compound  symmetry  case  method  calculated direct band gap [eV]  measured
GeBi6Te10  R-3m, No. 166  -1.2% biaxial strain parallel to (0001)  r2SCAN+D3(BJ)  0.888  -
anatase titanium dioxide  I41/amd, No. 141  [100] axis strained uniaxially by -1%  DFT (PBEsol)  2.457  unstrained TiO2 (anatase, I41/amd): smallest direct gap 3.5 eV